Computed values

| Formula | Symmetry | Case | Theory | Remark | Result |
|---|---|---|---|---|---|
| w-AlN | - | Na replacing Al, charge +2, spin 1, about C3v symmetry, nucleus: N with 3 Al at 1.91 Å and 1 Na at 2.28 Å, 3.58 Å from the atom with the most spin | PBEsol on HSE06 geometries | the ground state is unsure; may be spin-contaminated | isotropic ¹⁴N hyperfine coupling a -5.39 MHz; axial ¹⁴N hyperfine coupling b (A∥ = a + 2b) -10.8 MHz; quadrupole coupling eQVzz/h of ¹⁴N 4.34 MHz; net spin on the atom (in its Voronoi cell) -0.462 electrons |
| wurtzite GaN | P6_3mc | defect pair of Ca replacing Ga and B replacing Ga, charge 0, spin 1/2, about Cs symmetry, nucleus: N with 4 Ga at 1.94 to 1.95 Å, 2.99 Å from the atom with the most spin, mean of 2 alike | HSE06 | - | isotropic ¹⁴N hyperfine coupling a 4.42 MHz; axial ¹⁴N hyperfine coupling b (A∥ = a + 2b) 2.62 MHz; net spin on the atom (in its Voronoi cell) 0.046 electrons; net s spin on the atom (in its PAW sphere) 0.002 electrons; net p spin on the atom (in its PAW sphere) 0.034 electrons |
| zincblende BN | - | Ti replacing B, charge -1, spin 1, about Td symmetry, nucleus: N with 4 B at 1.56 to 1.59 Å, 3.0 Å from the atom with the most spin, mean of 12 alike | HSE06 | - | isotropic ¹⁴N hyperfine coupling a 0.15 MHz; axial ¹⁴N hyperfine coupling b (A∥ = a + 2b) 0.20 MHz; net spin on the atom (in its Voronoi cell) 0.004 electrons |
| beta-Si3N4 | P63/m | Ge on Si's site next to P on Si's site, charge 0, spin 1/2, about C1 symmetry, nucleus: N with 1 P at 1.57 Å, 1 Si at 1.72 Å and 1 Ge at 2.02 Å, 2.02 Å from the atom with the most spin | HSE06 | this charge is never the stable one | isotropic ¹⁴N hyperfine coupling a 118 MHz; axial ¹⁴N hyperfine coupling b (A∥ = a + 2b) 5.24 MHz; quadrupole coupling eQVzz/h of ¹⁴N -2.42 MHz; field-gradient asymmetry η 0.68; net spin on the atom (in its Voronoi cell) 0.153 electrons; net s spin on the atom (in its PAW sphere) 0.037 electrons |